When Li2BiIO5 [P1] is calculated with r2SCAN, the calculated density is 5.93 g/cm3, the E_compound − E_competing phases is 67 meV per atom and the cohesive energy Ec is 3.59 eV/atom.
When CuSc2TeO6 [P42/mnm] is calculated with r²SCAN+rVV10, the calculated density is 5.07 g/cm3, the E_compound − E_competing phases is 321 meV per atom, the cohesive energy Ec is 5.38 eV/atom and the electronic density of states at the Fermi level N(EF) is 0.25 per eV per atom.
We ran r²SCAN+rVV10 on LaNbSe4 (lanthanum niobium selenide) [P2] and found that its calculated density is 6.28 g/cm3, its E_compound − E_competing phases is 165 meV per atom, its cohesive energy Ec is 5.00 eV/atom and its electronic density of states at the Fermi level N(EF) is 0.35 per eV per atom.
When SrAl3B (strontium aluminum boride) [P4/mmm] is calculated with r2SCAN, the calculated density is 3.30 g/cm3, the E_compound − E_competing phases is 251 meV per atom, the cohesive energy Ec is 3.83 eV/atom and the electronic density of states at the Fermi level N(EF) is 0.18 per eV per atom.
When Nb3Mo2C (niobium molybdenum carbide) [C2/m] is calculated with r2SCAN, the calculated density is 8.79 g/cm3, the E_compound − E_competing phases is 48 meV per atom, the cohesive energy Ec is 6.67 eV/atom and the electronic density of states at the Fermi level N(EF) is 0.48 per eV per atom.
When PbZr3O2 [Cmcm] is calculated with r²SCAN+rVV10, the calculated density is 7.91 g/cm3, the E_compound − E_competing phases is 161 meV per atom, the cohesive energy Ec is 6.41 eV/atom and the electronic density of states at the Fermi level N(EF) is 0.55 per eV per atom.
We ran r²SCAN+D4 on SeIBr [Pna21] and found that its calculated density is 4.29 g/cm3 and its E_compound − E_competing phases is 58 meV per atom.
We ran r2SCAN on D03 Fe3Ga [Fm-3m] and found that its calculated density is 8.10 g/cm3, its E_compound − E_competing phases is 65 meV per atom, its cohesive energy Ec is 4.27 eV/atom and its electronic density of states at the Fermi level N(EF) is 1.19 per eV per atom.
When the Zr-W-Mn compound Zr2W2Mn3 [P6/mmm] is calculated with r2SCAN, the calculated density is 10.47 g/cm3, the E_compound − E_competing phases is 119 meV per atom, the cohesive energy Ec is 5.31 eV/atom and the electronic density of states at the Fermi level N(EF) is 0.80 per eV per atom.
We ran r2SCAN on ScGaN2 [Pmn21] and found that its calculated density is 5.18 g/cm3, its E_compound − E_competing phases is 32 meV per atom and its cohesive energy Ec is 5.50 eV/atom.
We ran r²SCAN+U+rVV10 on LiNi3O6 [C2/m] and found that its calculated density is 4.77 g/cm3 and its E_compound − E_competing phases is 74 meV per atom.
When Y2CoSe2F4 [Pm] is calculated with r²SCAN+rVV10, the calculated density is 5.52 g/cm3, the E_compound − E_competing phases is 41 meV per atom and the cohesive energy Ec is 5.64 eV/atom.